tetragonal InNi2U2 [P4/mbm] by GGA-PBEsol => net magnetic moment 0.4 μB per atom
orthorhombic CrPd2 [Fmmm] by PBEsol+SOC => net magnetic moment 0.0 μB per atom
rhombohedral CrCsTe2 [R3m] by DFT-LDA => net magnetic moment 0.8 μB per atom
tetragonal FeSn3Sr [I4mm] by SCAN+rVV10 => net magnetic moment 0.4 μB per atom